Calculated properties

Calculations on Nb3Se8W (space group Cm, #8) (compare: mixture) with RPBE against the same mixture relaxed again yield an E_RPBE(compound) − E_RPBE(competing-phase mixture) of 3 meV atom⁻¹.

Calculations on CaHgO2 (space group R-3m, #166) with DD-RSH-CAM with spin-orbit coupling yield a theoretical energy by which the lowest direct gap exceeds the band gap with the DD-RSH-CAM functional of 0.44 eV.

With RPA, on RPBE's structures, we obtain for the (001) facet of NbTaW (space group Fmm2, #42) a CO adsorption energy (RPA) of -2.50 eV.

With DFT (r2SCAN), we obtain for La2CuSnO6 (space group P21/m) a largest atom-resolved magnetic moment of 0.53 μ_B, a magnetization of 0.00 T and an energy gain of the FM state over the most stable alternative spin configuration of -106 meV per magnetic atom.

With DFT (r2SCAN), we obtain for the (21-30) surface of ScMnSi (space group P-62m) a surface formation energy of 1.78 J m⁻².

Calculations on As2CsNa5 (space group P3m1, #156) with r2SCAN+rVV10 yield a volume per atom of 29.9 Å³/atom.

With r2SCAN+rVV10, we obtain for the (101) surface of Sc2GaAs (space group Cmcm) a work function φ of 4.06 eV.

Calculations on Ga3Nb4Ta (space group I4/mcm, #140) with DFT (r2SCAN) yield a volume per atom of 16.8 Å³/atom.

With DFT (r2SCAN), we obtain for O16PbZr7 (space group P1, #1) a crystal density of 6.58 g/cm³, an energy above the convex hull of competing phases of 29 meV atom⁻¹ and an E_coh of 7.04 eV per atom.

Calculations on Ca16O48VZr15 (space group P-1, #2) with r2SCAN0 yield a theoretical bandgap energy of 4.27 eV.

Calculations on Cu8GeO16Sr7 (space group I4mm, #107) with r2SCAN+U yield an enthalpy of formation of -1.82 eV per atom.

With r2SCAN+rVV10, we obtain for the (0001) facet of zirconium molybdate (space group P-31c, #163) an electron affinity (semilocal DFT) of 5.62 eV and an ionization potential (semilocal DFT) of 9.12 eV.

Calculations on LaMg2Si2 (space group P4/mmm, #123) with DFT (r2SCAN) yield a crystal density of 3.74 g/cm³, an energy above the convex hull of competing phases of -28 meV atom⁻¹, an E_coh of 3.87 eV per atom and a N(EF) of 0.30 per eV per atom.

With DFT (r2SCAN), we obtain for AsCdInS (space group R3m, #160) an enthalpy of formation of -0.58 eV per atom.

With DFT (PBEsol), we obtain for Sc5S7 (space group C2/m) a magnetization M of 0.00 Bohr magnetons per atom.

Calculations on the (001) facet of Li2Mg10Sr (space group Fmmm, #69) with DFT (r2SCAN) yield a surface formation energy of 0.67 J m⁻².

With DFT (r2SCAN), we obtain for the (001) surface of La9Bi5O5 (space group P4/n) a ΔE_ads of undissociated NH3 at the r²SCAN level of -0.73 eV.

Calculations on the (010) facet of lanthanum(III) tungstate (space group C2/c, #15) with DFT (r2SCAN) yield a surface formation energy of 0.49 J m⁻².

Calculations on the (332) facet of Ba4Bi3 (space group I-43d, #220) with DFT (r2SCAN) yield a surface formation energy of 0.45 J m⁻².

With r2SCAN+rVV10, we obtain for AlSb3SiZn (space group Cm, #8) a volume per atom of 27.9 Å³/atom.

Calculations on Ca7F48InNb8 (space group P-1, #2) with DFT (r2SCAN) yield a crystal density of 2.92 g/cm³, an energy above the convex hull of competing phases of 36 meV atom⁻¹, an E_coh of 5.27 eV per atom and a N(EF) of 0.34 per eV per atom.

Calculations on Cd3SSe2 (space group Cmc2_1, #36) with r2SCAN+rVV10 yield an incompressibility of 57 GPa.

With the study of a defect (r2SCAN, along one configuration coordinate), we obtain for Co on Si's site in MgCdSi2P4 (space group I-4) a defect luminescence FWHM at 300 K of 0.27 eV and a Huang–Rhys parameter S of the defect center of 6.0.

Calculations on Mg2CdTe3 (space group Cmc21) with DD-RSH-CAM with spin-orbit coupling yield a theoretical energy by which the lowest direct gap exceeds the band gap with the DD-RSH-CAM functional of 0.00 eV.